Simulation summary

Task: estimate the r²SCAN with semicore states result for an O atom (bonded to 2 Ga and 1 Zn at 1.87 to 1.96 Å) in InGaZnO4 (amorphous, low density, 5.24 g/cm³) (defect-free, quenched sample 8) (remark: such values missed their lab check; a learned potential made the glass).
Answer: quadrupole coupling C_Q of ¹⁷O 4.53 MHz

Q: What does r²SCAN with semicore states give for an O atom (bonded to 3 In and 1 Ga at 1.89 to 2.20 Å) in a-InGaZnO (In:Ga:Zn = 3:1:1) (defect-free, quenched sample 1) (remark: such values missed their lab check; a learned potential made the glass)?
A: The quadrupole coupling C_Q of ¹⁷O is -2.40 MHz.

Task: estimate the r²SCAN result for an O atom (bonded to 2 Ga and 1 Zn at 1.84 to 1.93 Å) in a-InGaZnO (In:Ga:Zn = 1:3:2) (defect-free, quenched sample 7) (remark: such values missed their lab check; a learned potential made the glass).
Answer: quadrupole coupling C_Q of ¹⁷O 5.45 MHz and field-gradient asymmetry η 0.51

Q: What does r²SCAN with semicore states give for an O atom (bonded to 1 Ga and 3 Zn at 1.87 to 2.06 Å) in a-InGaZnO (In:Ga:Zn = 1:1:4) (defect-free, quenched sample 2) (remark: such values missed their lab check; a learned potential made the glass)?
A: The quadrupole coupling C_Q of ¹⁷O is -2.79 MHz.

Q: What does LAK on r²SCAN geometries give for an O atom (bonded to 2 In and 2 Zn; 3.34 Å from the defect) at interstitial H (charge -1; as H on metal; nearest metals Zn at 1.8 Å, In at 1.9 Å, Zn at 3.0 Å, Zn at 3.1 Å and In at 3.2 Å) in a-InGaZnO (In:Ga:Zn = 4:2:3) (remark: such values missed their lab check; a learned potential made the glass; usually not the lowest form at this charge)?
A: The quadrupole coupling C_Q of ¹⁷O is 1.67 MHz.

Q: What does r²SCAN give for an O atom (bonded to 3 In; 3.74 Å from the defect) at an O vacancy (charge +2; the missing O was bonded to 3 In and 1 Zn; nearest metals Zn at 1.9 Å, In at 2.1 Å, In at 2.4 Å, In at 2.9 Å and In at 3.3 Å) in amorphous indium-zinc oxide (2:1 In:Zn) (remark: such values missed their lab check; a learned potential made the glass; includes a lasting rearrangement of the glass)?
A: The quadrupole coupling C_Q of ¹⁷O is 3.79 MHz and the field-gradient asymmetry η is 0.25.

Task: estimate the r²SCAN result for an O atom (bonded to 2 Ga and 1 Zn; 3.01 Å from the defect) at an O vacancy (charge 0; the missing O was bonded to 3 Ga; nearest metals Ga at 1.4 Å, Ga at 1.5 Å, Ga at 2.1 Å, Ga at 3.2 Å and Ga at 3.3 Å) in amorphous gallium-zinc oxide (5:1 Ga:Zn) (remark: such values missed their lab check; a learned potential made the glass).
Answer: quadrupole coupling C_Q of ¹⁷O 5.40 MHz and field-gradient asymmetry η 0.28

Q: What does r²SCAN give for an O atom (bonded to 2 In, 1 Ga and 1 Zn at 1.90 to 2.36 Å) in amorphous In-Ga-Zn oxide (In:Ga:Zn = 2:1:2) (defect-free, quenched sample 3) (remark: such values missed their lab check; a learned potential made the glass)?
A: The quadrupole coupling C_Q of ¹⁷O is -3.73 MHz and the field-gradient asymmetry η is 0.69.

Q: What does HSE06 on r²SCAN geometries give for an O atom (bonded to 1 In and 3 Zn; 2.59 Å from the defect) at interstitial H (charge -1; as a hydroxyl; nearest metals Zn at 2.3 Å, Zn at 2.4 Å, Zn at 2.4 Å, Zn at 2.5 Å and In at 2.8 Å) in amorphous indium-zinc oxide (1:5 In:Zn) (remark: such values missed their lab check; a learned potential made the glass; it may ionize in a larger cell; metals trap two of the electrons, and in HSE06 such forms are almost never as stable as charge +1)?
A: The quadrupole coupling C_Q of ¹⁷O is -1.98 MHz.

Q: What does r²SCAN give for an O atom (bonded to 2 In and 3 Zn; 2.82 Å from the defect) at interstitial H (charge -1; as H on metal; nearest metals Zn at 1.8 Å, Zn at 1.9 Å, In at 2.1 Å, Zn at 2.9 Å and Zn at 3.0 Å) in amorphous In-Zn oxide (In:Zn = 1:3) (remark: such values missed their lab check; a learned potential made the glass; usually not the lowest form at this charge; the sign means little, as η is near 1)?
A: The quadrupole coupling C_Q of ¹⁷O is 2.03 MHz and the field-gradient asymmetry η is 0.94.

Task: estimate the LAK on r²SCAN geometries result for an O atom (bonded to 2 In and 1 Zn at 1.90 to 2.06 Å) in a-InGaZnO (In:Ga:Zn = 3:1:2) (defect-free, quenched sample 1) (remark: such values missed their lab check; a learned potential made the glass).
Answer: quadrupole coupling C_Q of ¹⁷O 4.94 MHz

Task: estimate the r²SCAN result for an O atom (bonded to 1 In and 3 Zn; 3.73 Å from the defect) at interstitial H (charge -1; as a hydroxyl; nearest metals Zn at 2.4 Å, Ga at 2.5 Å, Zn at 2.6 Å, In at 2.8 Å and In at 3.0 Å) in a-InGaZnO (In:Ga:Zn = 5:1:6) (remark: such values missed their lab check; a learned potential made the glass; it may ionize in a larger cell; metals trap two of the electrons, and in HSE06 such forms are almost never as stable as charge +1; the sign means little, as η is near 1).
Answer: quadrupole coupling C_Q of ¹⁷O -2.60 MHz and field-gradient asymmetry η 0.90